When the (101̄1) surface plane of CrF₆Tl₂ (P3̄m1, #164) (10.4 Å slab) is calculated with HSE06, the net magnetization is 0.2 μB/atom.

We ran r²SCAN on MgMn₄Se₆Zn (Amm2, #38) and found that its net magnetization is 1.7 μB/atom.

We ran BEEF-vdW on GeNi₆Zn (P4/mmm, #123) and found that its net magnetization is 0.2 μB/atom.

We ran LDA on Ni₄Rh (I4/m, #87) and found that its net magnetization is 0.7 μB/atom.